Computed values

tetragonal SrUF<sub>6</sub> in P4<sub>2</sub>/m, No. 84 by r²SCAN+rVV10 → theoretical direct gap E<sub>g</sub>^dir 1.11 eV
rhombohedral Cs<sub>3</sub>Al<sub>2</sub>F<sub>9</sub> in R3m, No. 160 by DFT-HSE06 → theoretical direct gap E<sub>g</sub>^dir 9.28 eV
monoclinic KHS in P2<sub>1</sub>/m, No. 11 by DFT-HSE06 → theoretical direct gap E<sub>g</sub>^dir 4.44 eV
tetragonal ZnAl<sub>2</sub>Se<sub>4</sub> in I-42m, No. 121 by DFT-HSE06 → theoretical direct gap E<sub>g</sub>^dir 3.07 eV, mass per unit volume 4.27 g/cc; vs expt.: ZnAl2Se4 (I-4): band gap 3.68 eV (single crystal, 10 K, direct, from A exciton series limit, E||c, excitonic reflection spectra); ZnAl2Se4 (chalcopyrite type, I-4): density 4.37 g/cm³
orthorhombic NaCuTe in Pnma, No. 62 by HSEsol → theoretical direct gap E<sub>g</sub>^dir 1.60 eV, mass per unit volume 5.53 g/cc, energy relative to the most stable decomposition products 12 meV/atom
monoclinic Hf<sub>5</sub>Sn<sub>2</sub>S<sub>12</sub> in C2/m, No. 12, nonmagnetic calculation by DFT-PBE → theoretical direct gap E<sub>g</sub>^dir 0.61 eV
cubic Cs<sub>2</sub>CaHgBr<sub>6</sub> in Fm-3m, No. 225 by DFT-HSE06 → theoretical direct gap E<sub>g</sub>^dir 3.06 eV
LiAuO2 in I4122 by DFT-HSE06 → theoretical direct gap E<sub>g</sub>^dir 3.24 eV
Cs2ZnSn in Cmcm by DFT-HSE06 → theoretical direct gap E<sub>g</sub>^dir 1.06 eV
Cs3FeWO5 in Cmc21 by r²SCAN+U → theoretical direct gap E<sub>g</sub>^dir 2.34 eV
cubic cesium thorium fluoride Cs₂ThF₆ in Fm3̄m by DFT-HSE06 → theoretical direct gap E<sub>g</sub>^dir 8.17 eV, mass per unit volume 4.32 g/cc, energy relative to the most stable decomposition products 124 meV/atom
orthorhombic NaLiCrO<sub>4</sub> in Cmcm, No. 63 by DFT-HSE06 → theoretical direct gap E<sub>g</sub>^dir 4.15 eV
PtSiS in Pca21 by DFT-HSE06 → theoretical direct gap E<sub>g</sub>^dir 2.35 eV
hexagonal Rb<sub>3</sub>P in P6<sub>3</sub>/mmc, No. 194 by LAK → theoretical direct gap E<sub>g</sub>^dir 0.44 eV
orthorhombic Na<sub>4</sub>O(N<sub>3</sub>)<sub>2</sub> in Cmce, No. 64 by DFT-HSE06 → theoretical direct gap E<sub>g</sub>^dir 3.95 eV
orthorhombic KCrBr<sub>3</sub> in Pnma, No. 62 by DFT-r2SCAN → theoretical direct gap E<sub>g</sub>^dir 0.13 eV